Computed values

- KCo(HCO2)3 [C2/c]: r2SCAN+U shear modulus 15.3 GPa, Young's modulus 39.1 GPa, Poisson ratio 0.28, density 2.36 g/cm³, hydrostatic bulk modulus 26.0 GPa, universal anisotropy index 1.2
- C14H18Cl2N2Pd [P-1]: r2SCAN+rVV10 shear modulus 5.6 GPa, Young's modulus 14.7 GPa, Poisson ratio 0.30, density 1.82 g/cm³, hydrostatic bulk modulus 10.8 GPa, universal anisotropy index 3.7
- AgSbP2S6 [P-1]: r2SCAN+rVV10 shear modulus 14.6 GPa, Young's modulus 35.7 GPa, Poisson ratio 0.23, density 3.62 g/cm³, hydrostatic bulk modulus 18.4 GPa, universal anisotropy index 3.7
- MgMnSc2O6 [R-3]: r2SCAN+U shear modulus 89.6 GPa, Young's modulus 223 GPa, Poisson ratio 0.24, density 4.17 g/cm³, hydrostatic bulk modulus 140 GPa, universal anisotropy index 0.27
- C26H32F2S2 [P-1]: r2SCAN+rVV10 shear modulus 4.0 GPa, Young's modulus 10.9 GPa, Poisson ratio 0.34, density 1.37 g/cm³, hydrostatic bulk modulus 10.8 GPa, universal anisotropy index 2.7
- ordered TiGa0.5Al2.5 [Pbam]: DFT (r2SCAN) shear modulus 74.3 GPa, Young's modulus 184 GPa, Poisson ratio 0.24, density 4.05 g/cm³, hydrostatic bulk modulus 116 GPa, universal anisotropy index 0.06
- Ca5Ta4O15 [P-3c1]: DFT (r2SCAN) shear modulus 84.5 GPa, Young's modulus 215 GPa, Poisson ratio 0.27, density 6.49 g/cm³, hydrostatic bulk modulus 153 GPa, universal anisotropy index 0.17
- SrMg11Ni [C2/m]: DFT (r2SCAN) shear modulus 18.6 GPa, Young's modulus 48.2 GPa, Poisson ratio 0.30, density 2.29 g/cm³, hydrostatic bulk modulus 39.6 GPa, universal anisotropy index 1.1